First-principles data

Calculations on Pd$_\text{Pt}$ (4-fold site) in Sr$_{2}$Pt$_{3}$AgSn$_{4}$ (space group P$\bar{4}$m2) (1 out of 12) with WC (remark: doubtful: it includes the strain energy of another functional's geometry) yield a substitution energy of 0.01 eV. With HISS, we obtain for MoMn$_{2}$B$_{4}$ (space group Immm) a density of states within about 0.2 eV of the Fermi level of 0.205 states/eV per atom, a spin polarisation near the Fermi level of 12.71 % and a largest spin moment on one atom of 3.108 μB. Calculations on O$_\text{i}$[0] in Sc$_{4}$CoPd$_{2}$Zn (space group R$\bar{3}$m) (periodic cell with 32 atoms) with HSE06 hybrid DFT yield a density of states within about 0.4 eV of the Fermi level of 0.449 states/eV per atom. Calculations on a (11$\bar{2}$0)-oriented surface of ordered Mg$_{0.5}$Hg$_{0.25}$Zn$_{0.25}$S (space group P3m1) (9.9 Å slab) with DFT (PBEsol) yield a surface energy of 0.44 J/m². Calculations on As$_\text{Ge}$ in CaYPd$_{5}$Ge$_{2}$ (space group P4/mmm) (1 out of 8) with HISS yield a density of states within about 0.4 eV of the Fermi level of 0.340 states/eV per atom. Calculations on V$_\text{Si}$[0] (6-fold site) in Hf$_{2}$ZrNi$_{4}$Si$_{4}$ (space group C2/m) (periodic cell with 33 atoms) with r2SCAN meta-GGA (remark: doubtful: a label or description may not fit the structure that was computed) yield a density of states within about 0.4 eV of the Fermi level of 0.419 states/eV per atom. With OFR2, we obtain for a neutral S interstitial in TaNbMo2S8 (space group Pmm2) (24-atom cell) a density of states within about 0.4 eV of the Fermi level of 0.223 states/eV per atom. With HSE06 hybrid DFT, we obtain for the (11-20) surface of YAgOSe (space group R-3m) (7.9 Å film) a calculated smallest direct gap of 2.068 eV. With HSE06 hybrid DFT, we obtain for Sc2Ga2AlN5 (space group C2/m) a calculated widest gap near the Fermi level of 2.771 eV and a calculated gap between filled and empty levels of 2.771 eV. Calculations on PtCoCu$_{2}$Al$_{4}$ (space group I4/mmm) with rVV10 yield a formation energy of -0.45 eV per atom. Calculations on the (110) surface of Sc3Au2Cu (space group P4/mmm) (9.4 Å film) with HSE06 hybrid DFT (remark: doubtful: it includes the strain energy of another functional's geometry) yield a surface energy of 1.28 J/m². Calculations on a neutral Pd vacancy (site 2 of 4) in Ca2ZrPd9 (space group P4/mmm) (24-atom cell, from the pure elements) with PET-OMAD-S (machine-learned potential) yield a formation energy of 0.87 eV.